First-principles data

At the r²SCAN+rVV10 level, a 2-atom Au cluster on bare α-Al2O3(0001) (lowest flat-lying form) (remark: the flat form isn't level) shows a shortest Au-Au distance within the cluster of 2.53 Å, a shortest distance to a surface O atom of 2.15 Å, a net Bader charge on the cluster of -0.16 e, a net Hirshfeld spin moment on the cluster of 0.0 μB and an adhesion energy against the free cluster frozen in this shape (positive if bound) of 2.14 eV.
According to r²SCAN, an In atom (with a share of the trapped electrons; neighbours O at 2.10, 2.23, 2.25, 2.36 and 2.44 Å; nearest metal In at 2.79 Å; 5.1 Å from the defect) at interstitial H (charge -1; as a hydroxyl; nearest metals Zn at 2.4 Å, Ga at 2.5 Å, Ga at 2.5 Å, In at 2.7 Å and Zn at 3.2 Å) in InGaZnO$_{4}$ (amorphous) (remark: a learned potential made the glass; metals trap two of the electrons, and in HSE06 such forms are almost never as stable as charge +1; includes a lasting rearrangement of the glass) has a gain of s electrons in the atom's sphere (relative to the same atom without the defect) of 0.11.
According to PBE0-D3(BJ)//ωB97X-D3(BJ), electron ionization of gaseous NS with loss of a neutral sulfur atom to leave N⁺ + 2e⁻ (remark: not checked against measurements) has a thermochemical threshold energy at 0 K of 19.50 eV.
According to r²SCAN ΔSCF on r²SCAN+rVV10 geometries, an O atom (bonded to C, and to Zr of the surface; accepting an H bond from O) of intact adsorbed hexafluoroacetylacetone (enol) on hydroxylated monoclinic ZrO2(-111), with 4.5 bridging OH per nm² (coverage 0.75 per nm²) (remark: not checked against measurements; at best metastable, as a reacted form is lower; a bond of the surface opens) has a core-level O 1s binding-energy shift (relative to O bonded to C in gaseous Hhfac) of -2.63 eV, an initial-state part of the O 1s shift (relative to O bonded to C in gaseous Hhfac) of -1.46 eV and a final-state (screening) part of the O 1s shift (relative to O bonded to C in gaseous Hhfac) of -1.17 eV.
According to r²SCAN+rVV10, the reaction Si-O + HF → Si-F + H-O of one molecule with one Si-O bond in amorphous phase of SiO$_{2}$ (local environment of one typical 1.63 Å bond before the molecule approaches: 4 O around the attacked Si, 2 Si around the departing O, with a 128° bond angle at the latter) (remark: a learned potential made the glass) has a Bader charge of the attacked Si of 3.26 e and a Bader charge of the leaving O of -1.64 e.
According to PBEsol on r²SCAN+rVV10 geometries, a short-circuited Re(0001)/wurtzite Al$_{0.67}$Sc$_{0.33}$N(0001)/Re(0001) capacitor (hcp rhenium contacts strained to fit a film 8 cation layers thick, ordered alloy with the less common cation in zigzag chains, sharp interfaces, single polarization domain) (remark: the same calculation in r2SCAN+rVV10 missed its lab check; includes any change in the interface's bonding) has a change in the electron barrier on polarization switching (pointing away from the electrode minus toward it) of -0.12 eV.
At the GGA-PBEsol level, the close-packed ledges of alternating A and B character on the (0001) surface plane of Ti [P6$_{3}$/mmc] (vicinal (01-16), 7.5 Å terraces, step height 1 ML, no reconstruction, avg. of 2 alternating steps) (remark: such dipoles came out smaller than the few measured ones) shows a step dipole moment per period (positive if it lowers the work function) of 0.355 D.
At the r²SCAN+rVV10//rev-vdW-DF2 level, the splitting of surface-bound SiOC(CH$_{3}$)(CHC(CH$_{3}$)(O)) into surface-bound acac and one Si adatom on the (10-15) face of Ru (acac: acetylacetonate) (remark: not checked against measurements) shows a reaction energy (each species adsorbed separately) of -0.25 eV.
According to HSE, Cu replacing Hf (CuHf) in ordered Hf$_{0.5}$Zr$_{0.5}$O$_{2}$ [Pc] (spin magnetic moments of 2 and 1 μB in charge states -1 and -2, respectively) (remark: the host also self-traps holes; such barriers missed their lab check, and real ones can be far lower) has a classical capture barrier from the configuration-coordinate curves (hole capture at charge -2) of 0.07 eV and a Marcus capture barrier (hole capture at charge -2) of 0.05 eV.
At the r²SCAN+rVV10 level, a gain peak (mostly the Si-H stretch of SiH bonded to three Si; the higher in wavenumber of 2 such) in the infrared difference spectrum (after less before, reacting groups only, field normal to the surface, 20 cm-1 line width) of the step BH3(g) → BH2* + H* (at two bonded surface atoms (bare Si and bare Si)) on otherwise H-terminated Si(110) (simulation cell of 1.3 nm²) (remark: not checked against measurements; this method's intensities are noisy on Si and Ge, and weak ones by twofold or more; the product may have lower forms) shows an infrared intensity gained (per cell, as that of one line of the same height) of 7.8 km/mol.
According to r²SCAN ΔSCF on r²SCAN+rVV10 geometries, a surface Cl atom (bonded to Hf; level with the surface's top heavy atom; one of 3 alike) of chlorinated monoclinic HfO2(-111), with 2.3 terminal Cl and 6.9 bridging Cl per nm² (remark: its lab check passed, but had no case like this) has a core-level Cl 2p3/2 binding energy (from the vacuum level, calibrated to one measured line) of 203.90 eV.
According to r²SCAN, polar Pca2₁ Hf$_{0.5}$Zr$_{0.5}$O$_{2}$ containing La on 6.25% of cation sites together with compensating O-site vacancies on 1.56% of O sites (in-plane lattice fixed to the polar phase's (111) plane at -2% biaxial strain, most stable orientation of this phase, one Hf$_{15}$Zr$_{15}$La$_{2}$O$_{63}$ special quasirandom structure) (remark: not checked against measurements) has a shortest edge of the pseudocubic cell of 5.055 Å, a middle edge of the pseudocubic cell of 5.112 Å and a longest edge of the pseudocubic cell of 5.250 Å.
According to rev-vdW-DF2, dissociation of adsorbed SiCl$_{2}$F into SiClF* and Cl* on Si-terminated t-MoSi$_{2}$(112) (tetragonal) (remark: not checked against measurements) has a reaction energy (each species adsorbed separately) of -0.24 eV.
According to HSE06 + transition-state theory with r²SCAN prefactors, molecular H$_{2}$ trapped interstitially in an amorphous In/Ga/Zn oxide, In:Ga:Zn = 1:4:1 (averaged over sites lining the voids) (remark: a learned potential made the glass; not checked against measurements) has a log10 of the lowest-barrier hop's rate per second (charge 0, from H2 to one H on metal and a hydroxyl, at 100 °C) of 2.0, a log10 of the lowest-barrier hop's rate per second (charge 0, from H2 to one H on metal and a hydroxyl, at 250 °C) of 4.9 and a log10 of the lowest-barrier hop's rate per second (charge 0, from H2 to one H on metal and a hydroxyl, at 400 °C) of 6.4.
According to r²SCAN, an O atom (bonded to 1 In and 3 Zn; 3.47 Å from the defect) at interstitial H (charge -1; as H on metal; nearest metals Zn at 1.7 Å, Zn at 1.8 Å, Zn at 2.7 Å, Zn at 3.1 Å and Zn at 3.2 Å) in amorphous In-Ga-Zn-O (In:Ga:Zn = 5:1:6) (remark: such values missed their lab check; a learned potential made the glass; usually not the lowest form at this charge) has a quadrupole coupling C_Q of ¹⁷O of -2.82 MHz and a field-gradient asymmetry η of 0.89.
At the HISS level, a Si dangling bond (backed by two Si and one O) with P in place of the Si near the interface of Al2O3 on Si(001) (0.6 Å into the Si from interface 1, the upper (001) face of Si against Al2O3) (remark: one site in one model; one charge is only metastable; the same calculation in HSE06 missed its lab check) shows a transition level above valence band of Si (+1/0) of -0.11 eV.